Task: estimate the DFT-r2SCAN result for a platinum substitutional on manganese in MnAl6 (Cmcm) (1 in 6).
Answer: lattice parameter along the a axis 7.462 Å, b 6.440 Å, length of lattice vector c 8.787 Å, average distance from the dopant site to its 10 nearest neighbors 2.623 Å and volume change per atom 0.906 %

Q: What does DFT-r2SCAN give for Ti3Cu (P4/mmm)?
A: The lattice parameter along the a axis is 2.887 Å and the length of lattice vector c is 7.530 Å.
In experiments on it, a = 4.16, c = 3.59 Å (CuTi3 type).

Q: What does DFT-r2SCAN give for MgMoPt6 (P4/mmm)?
A: The lattice parameter along the a axis is 3.930 Å and the length of lattice vector c is 7.878 Å.

Task: estimate the DFT-r2SCAN result for Ba2IrO3 (Immm).
Answer: lattice parameter along the a axis 3.885 Å, b 4.021 Å, length of lattice vector c 13.41 Å, ρ_calc 8.164 g/cm^3, ⟨dNN⟩ 2.228 Å and closest atom–atom distance 1.942 Å

Task: estimate the DFT-r2SCAN result for TiAg2 (P4/nmm).
Answer: lattice parameter along the a axis 2.871 Å, length of lattice vector c 12.54 Å, ρ_calc 8.471 g/cm^3, ⟨dNN⟩ 2.844 Å and mean separation ⟨d⟩ between silver and its 12 closest neighbors 2.912 Å

Q: What does DFT-r2SCAN give for a gallium substitutional on zinc (site 3 of 3) in MgZn3O4 (Cc) (1 in 12)?
A: The lattice parameter along the a axis is 6.500 Å, the b is 11.24 Å, the length of lattice vector c is 6.137 Å, the average distance from the dopant site to its 4 nearest neighbors is 1.880 Å and the volume change per atom is 0.828 %.

Q: What does DFT-r2SCAN give for Pd4Ag3 (I4/mmm)?
A: The lattice parameter along the a axis is 2.801 Å, the length of lattice vector c is 28.27 Å, the ρ_calc is 11.22 g/cm^3, the ⟨dNN⟩ is 2.785 Å and the closest atom–atom distance is 2.773 Å.

Task: estimate the r2SCAN+rVV10 result for Mo3S5Se (P3m1).
Answer: lattice parameter along the a axis 3.196 Å and length of lattice vector c 18.75 Å

Task: estimate the DFT-r2SCAN result for a tellurium substitutional on arsenic in chalcopyrite BeGeAs2 (1 in 20).
Answer: lattice parameter along the a axis 5.427 Å, length of lattice vector c 10.90 Å, average distance from the dopant site to its 4 nearest neighbors 2.553 Å and volume change per atom 1.512 %

Q: What does DFT-r2SCAN give for a gold substitutional on platinum (site 3 of 4) in HfPt9Sn2 (P4/mmm) (1 in 36)?
A: The lattice parameter along the a axis is 4.022 Å, the length of lattice vector c is 12.09 Å, the average distance from the dopant site to its 12 nearest neighbors is 2.876 Å and the volume change per atom is 0.353 %.

Q: What does DFT-r2SCAN give for a strontium substitutional on barium in BaTeS3 (Pnma) (1 in 8)?
A: The lattice parameter along the a axis is 7.550 Å, the b is 6.964 Å, the length of lattice vector c is 10.97 Å, the average distance from the dopant site to its 9 nearest neighbors is 3.361 Å and the volume change per atom is -0.841 %.

Q: What does DFT-r2SCAN give for a magnesium substitutional on manganese in Mn4Ir7Ge6 (Im-3m) (1 in 8) (remark: not the ground state)?
A: The lattice parameter along the a axis is 8.044 Å, the average distance from the dopant site to its 12 nearest neighbors is 2.884 Å and the volume change per atom is 0.257 %.

Q: What does DFT-r2SCAN give for CaW2B6 (Immm)?
A: The lattice parameter along the a axis is 3.091 Å, the b is 7.108 Å and the length of lattice vector c is 8.512 Å.

Task: estimate the DFT-r2SCAN result for Cl substituting for Se in Cd2Hg2S3Se (Pm) (1 in 4).
Answer: lattice parameter along the a axis 6.005 Å, b 4.228 Å, length of lattice vector c 8.463 Å, average distance from the dopant site to its 4 nearest neighbors 2.903 Å and volume change per atom 1.254 %

Task: estimate the DFT-r2SCAN result for P substituting for O (next to 4 Y) in Y6MoO12 (R-3) (1 in 36).
Answer: lattice parameter along the a axis 9.840 Å, length of lattice vector c 9.352 Å and volume change per atom 2.062 %

Task: estimate the DFT-r2SCAN result for a chromium substitutional on titanium in orthorhombic BaTiO3 (1 in 8).
Answer: lattice parameter along the a axis 3.952 Å, b 5.702 Å, length of lattice vector c 5.736 Å, average distance from the dopant site to its 6 nearest neighbors 1.985 Å and volume change per atom -0.739 %

Q: What does DFT-r2SCAN give for InGa7P2As6 (P1)?
A: The lattice parameter along the a axis is 3.993 Å, the b is 6.920 Å and the length of lattice vector c is 13.78 Å.

Q: What does DFT-r2SCAN give for Sc substituting for Ag in chalcopyrite AgAlS2 (I-42d) (1 in 8)?
A: The lattice parameter along the a axis is 5.752 Å, the length of lattice vector c is 10.35 Å, the average distance from the dopant site to its 4 nearest neighbors is 2.574 Å and the volume change per atom is 0.835 %.

Task: estimate the DFT-r2SCAN result for a tellurium substitutional on arsenic (next to 2 Ga and 2 In) in In2GaAlAs4 (P-4m2) (1 in 16).
Answer: lattice parameter along the a axis 4.201 Å, length of lattice vector c 11.87 Å, average distance from the dopant site to its 4 nearest neighbors 2.798 Å and volume change per atom 2.649 %

Q: What does DFT-r2SCAN give for Ta5Nb6Pd (Immm)?
A: The lattice parameter along the a axis is 4.713 Å, the b is 6.558 Å, the length of lattice vector c is 13.77 Å, the ρ_calc is 12.24 g/cm^3, the ⟨dNN⟩ is 2.802 Å and the closest atom–atom distance is 2.794 Å.

Task: estimate the DFT-r2SCAN result for ZrIr5P (P4/mmm).
Answer: lattice parameter along the a axis 3.955 Å and length of lattice vector c 6.722 Å

Task: estimate the DFT-r2SCAN result for Cr substituting for Nb in Nb3Al2C (P4132) (1 in 24).
Answer: lattice parameter along the a axis 7.080 Å, average distance from the dopant site to its 2 nearest neighbors 2.111 Å and volume change per atom -0.639 %

Q: What does DFT-r2SCAN give for Ag substituting for Pd in ScPdNiSi3 (C2/m) (1 in 8)?
A: The lattice parameter along the a axis is 5.458 Å, the b is 5.455 Å, the length of lattice vector c is 12.41 Å, the average distance from the dopant site to its 8 nearest neighbors is 2.624 Å and the volume change per atom is 0.539 %.

Task: estimate the DFT-r2SCAN result for Ba4MgIn (P4/mmm).
Answer: lattice parameter along the a axis 4.347 Å and length of lattice vector c 15.63 Å

Task: estimate the r2SCAN+D3(BJ) result for an antimony substitutional on arsenic (site 2 of 2) in orpiment (As2S3) (1 in 16).
Answer: lattice parameter along the a axis 4.291 Å, b 9.657 Å, length of lattice vector c 12.22 Å, average distance from the dopant site to its 3 nearest neighbors 2.472 Å and volume change per atom 0.850 %

Task: estimate the r2SCAN+rVV10 result for a bismuth substitutional on tellurium (site 3 of 8) in W2MoVTe8 (P3m1) (1 in 24).
Answer: lattice parameter along the a axis 3.544 Å, length of lattice vector c 28.48 Å, average distance from the dopant site to its 3 nearest neighbors 2.896 Å and volume change per atom 0.122 %

Q: What does DFT-r2SCAN give for MgCd7S4Se4 (P1)?
A: The lattice parameter along the a axis is 4.238 Å, the b is 8.087 Å and the length of lattice vector c is 13.14 Å.

Task: estimate the DFT-HSE06 result for Se substituting for O (next to 2 Ta) in Ca2Ta2O7 (Fd-3m) (1 in 28).
Answer: lattice parameter along the a axis 10.55 Å, average distance from the dopant site to its 2 nearest neighbors 2.428 Å and volume change per atom 3.489 %

Q: What does DFT-r2SCAN give for TiHfCN (P4mm)?
A: The lattice parameter along the a axis is 3.141 Å and the length of lattice vector c is 13.41 Å.

Task: estimate the DFT-r2SCAN result for a rhodium substitutional on aluminum (4-fold site) in rhombohedral Al4C3 (1 in 28).
Answer: lattice parameter along the a axis 3.325 Å, length of lattice vector c 25.30 Å and volume change per atom 0.655 %

Task: estimate the DFT-r2SCAN result for Ti4InN3 (P63/mmc).
Answer: lattice parameter along the a axis 3.022 Å and length of lattice vector c 23.90 Å

Task: estimate the DFT-r2SCAN result for Pt2Ge (I4/mmm).
Answer: lattice parameter along the a axis 3.972 Å and length of lattice vector c 6.314 Å